Simulation summary

Calculations on a neutral bismuth antisite on the arsenic site in tetragonal AsBiCa₂ (P4/mmm, tetragonal) (32-atom cell, μ_i = μ_i(pure element)) with HSE06 (remark: doubtful: it includes the strain energy of another functional's geometry) yield a defect formation enthalpy ΔH_f of 0.53 eV.